Calculations on the reaction O-Y(C5H5)2* + H2O → O-Y(C5H5)(OH)* + CpH (co-reactant's ligand exchange; following O-H* + YCp3 → O-Y(C5H5)2* + CpH; the grafted Y is bonded to one O and one OH of the surface) on α-cristobalite SiO₂(101) slab with 4.9 single Si–OH groups per square nanometer of surface (1.63 nm² cell) with transition-state theory on RPBE//r2SCAN+rVV10 (remark: r2SCAN+rVV10 missed its lab check on barriers) yield a log10 of the rate constant of crossing the barrier in s⁻¹ (from the adsorbed state, 400 °C) of 5.2.
Calculations on the reaction H2S(g) → SH* + H* (dissociative adsorption) at facing atoms of two dimer rows (bare Si and bare Si) on clean Si(001)-2x1 (2.36 nm² cell) with transition-state theory on rev-vdW-DF2//r2SCAN+rVV10 (remark: r2SCAN+rVV10 missed its lab check on barriers; a state with two lone dangling bonds may have a lower, spin-polarized form) yield a log10 of the rate constant of crossing the barrier in s⁻¹ (from the adsorbed state, 400 °C) of 11.8, a log10 of the rate constant of crossing the barrier in s⁻¹ (from the adsorbed state, 600 °C) of 12.0, a log10 of the rate constant of crossing the barrier in s⁻¹ (from the adsorbed state, 800 °C) of 12.1 and a log10 of the rate constant of crossing the barrier in s⁻¹ (from the adsorbed state, 1000 °C) of 12.2.